Computed values

Task: estimate the r²SCAN+rVV10 result for Ta(NMe2)5 adsorbed on fluorinated rutile TiO2(110), with 5.2 terminal F and 5.2 bridging F per nm² (coverage 0.87 per nm², intact) (remark: the gap nearly closes, so it's sensitive to the cell and method; the surface is metastable, as it has a lower form; at best metastable, as a reacted form is lower in r2SCAN+rVV10).
Answer: d<sub>min</sub>(H_ads···F_surf), nonbonded 2.13 Å, largest change in Ta-N bond length on adsorption 0.069 Å, largest change in C-N bond length on adsorption 0.016 Å and largest change in C-H bond length on adsorption -0.012 Å